First-principles data

According to r²SCAN, the 197Au Mössbauer spectrum of Sc3PdAu2 in P4/mmm has an Au Mössbauer ΔEQ of -0.15 mm/s, an electric field gradient Vzz at Au of -1.43 ×10²¹ V/m² and a quadrupole asymmetry parameter for gold of 0.00.
At the r²SCAN level, the 193Ir Mössbauer spectrum of MgIrPt2 in No. 65 shows an Ir Mössbauer ΔEQ of 1.76 mm/s, an electric field gradient Vzz at Ir of 11.3 ×10²¹ V/m² and a quadrupole asymmetry parameter for iridium of 0.16.
According to r²SCAN, the 197Au Mössbauer spectrum of CaAu2Ga5 in No. 12 has an Au Mössbauer ΔEQ of 1.27 mm/s, an electric field gradient Vzz at Au of 11.7 ×10²¹ V/m² and a quadrupole asymmetry parameter for gold of 0.37.
According to r²SCAN, the 197Au Mössbauer spectrum of Sc3AuZn in No. 63 has an Au Mössbauer ΔEQ of -0.06 mm/s.
According to r²SCAN, the 193Ir Mössbauer spectrum of TiIrAu in No. 12 has an Ir Mössbauer ΔEQ of -2.36 mm/s, an electric field gradient Vzz at Ir of -15.3 ×10²¹ V/m² and a quadrupole asymmetry parameter for iridium of 0.06.
According to r²SCAN, the 193Ir Mössbauer spectrum of Na3Ag2IrO6 in C2/m has an Ir Mössbauer ΔEQ of 0.31 mm/s, an electric field gradient Vzz at Ir of 1.99 ×10²¹ V/m² and a quadrupole asymmetry parameter for iridium of 0.11.
At the r²SCAN level, the 197Au Mössbauer spectrum of NbAuGaAl in Pmmm shows an Au Mössbauer ΔEQ of 3.06 mm/s, an electric field gradient Vzz at Au of 28.3 ×10²¹ V/m² and a quadrupole asymmetry parameter for gold of 0.34.
According to r²SCAN, the 197Au Mössbauer spectrum of Ba6RhAg2Au in No. 14 has an Au Mössbauer ΔEQ of 0.59 mm/s, an electric field gradient Vzz at Au of 4.92 ×10²¹ V/m² and a quadrupole asymmetry parameter for gold of 0.91.
At the r²SCAN level, the 197Au Mössbauer spectrum of AgNiAuO4 in No. 74 shows an Au Mössbauer ΔEQ of -1.14 mm/s, an electric field gradient Vzz at Au of -9.52 ×10²¹ V/m² and a quadrupole asymmetry parameter for gold of 0.91.
According to r²SCAN, the 197Au Mössbauer spectrum of Sc6AuAl5 in No. 65 has an Au Mössbauer ΔEQ of -0.22 mm/s, an electric field gradient Vzz at Au of -2.05 ×10²¹ V/m² and a quadrupole asymmetry parameter for gold of 0.44.
At the r²SCAN level, the 193Ir Mössbauer spectrum of Sr2IrSi in Amm2 shows an Ir Mössbauer ΔEQ of -2.91 mm/s, an electric field gradient Vzz at Ir of -18.8 ×10²¹ V/m² and a quadrupole asymmetry parameter for iridium of 0.14.
According to r²SCAN, the 197Au Mössbauer spectrum of Mg8Au2Ga3 in No. 65 has an Au Mössbauer ΔEQ of 0.71 mm/s, an electric field gradient Vzz at Au of 6.55 ×10²¹ V/m² and a quadrupole asymmetry parameter for gold of 0.34.
According to r²SCAN, the 197Au Mössbauer spectrum of MoPd2Au in No. 160 has an Au Mössbauer ΔEQ of 1.16 mm/s, an electric field gradient Vzz at Au of 10.9 ×10²¹ V/m² and a quadrupole asymmetry parameter for gold of 0.00.
At the r2SCAN+rVV10 level, the 197Au Mössbauer spectrum of AuAs3Te4 in No. 139 shows an Au Mössbauer ΔEQ of 0.09 mm/s, an electric field gradient Vzz at Au of 0.86 ×10²¹ V/m² and a quadrupole asymmetry parameter for gold of 0.00.
At the r²SCAN level, the 197Au Mössbauer spectrum of Hf4AuSi4 in No. 12 shows an Au Mössbauer ΔEQ of -1.21 mm/s, an electric field gradient Vzz at Au of -10.2 ×10²¹ V/m² and a quadrupole asymmetry parameter for gold of 0.88.
At the r2SCAN+rVV10 level, the 197Au Mössbauer spectrum of Cs3Au3As2 in No. 166 shows an Au Mössbauer ΔEQ of -5.48 mm/s, an electric field gradient Vzz at Au of -51.6 ×10²¹ V/m² and a quadrupole asymmetry parameter for gold of 0.12.
At the r²SCAN level, the 197Au Mössbauer spectrum of La6CoIrAu2 in P21/c shows an Au Mössbauer ΔEQ of -1.28 mm/s, an electric field gradient Vzz at Au of -11.1 ×10²¹ V/m² and a quadrupole asymmetry parameter for gold of 0.74.
According to r²SCAN, the 197Au Mössbauer spectrum of PdPt2Au in No. 166 has an Au Mössbauer ΔEQ of -0.02 mm/s, an electric field gradient Vzz at Au of -0.148 ×10²¹ V/m² and a quadrupole asymmetry parameter for gold of 0.00.
At the r²SCAN level, the 197Au Mössbauer spectrum of Y2IrAuAl4 in No. 38 shows an Au Mössbauer ΔEQ of 1.78 mm/s, an electric field gradient Vzz at Au of 16.6 ×10²¹ V/m² and a quadrupole asymmetry parameter for gold of 0.25.
At the r²SCAN level, the 197Au Mössbauer spectrum of La3NiAu in No. 12 shows an Au Mössbauer ΔEQ of -2.18 mm/s, an electric field gradient Vzz at Au of -19.5 ×10²¹ V/m² and a quadrupole asymmetry parameter for gold of 0.59.
At the r2SCAN+rVV10 level, the 197Au Mössbauer spectrum of AuGaTe4 in No. 12 shows an Au Mössbauer ΔEQ of -2.06 mm/s, an electric field gradient Vzz at Au of -19.3 ×10²¹ V/m² and a quadrupole asymmetry parameter for gold of 0.19.
At the r²SCAN level, the 197Au Mössbauer spectrum of TiTaAuC in No. 160 shows an Au Mössbauer ΔEQ of -3.93 mm/s, an electric field gradient Vzz at Au of -37.0 ×10²¹ V/m² and a quadrupole asymmetry parameter for gold of 0.00.
At the r²SCAN level, the 197Au Mössbauer spectrum of MgTiAgAu in No. 216 shows an Au Mössbauer ΔEQ of -0.06 mm/s, an electric field gradient Vzz at Au of -0.53 ×10²¹ V/m² and a quadrupole asymmetry parameter for gold of 0.00.
According to r2SCAN+rVV10, the 193Ir Mössbauer spectrum of TlIrH2Cl8 in No. 2 has an Ir Mössbauer ΔEQ of -2.39 mm/s, an electric field gradient Vzz at Ir of -15.5 ×10²¹ V/m² and a quadrupole asymmetry parameter for iridium of 0.06.